We ran TPSS on Ti3W3Al2C4 [P3m1] and found that its electronic DOS in a window of about ±0.4 eV centered on the Fermi energy is 0.386 states/eV per atom.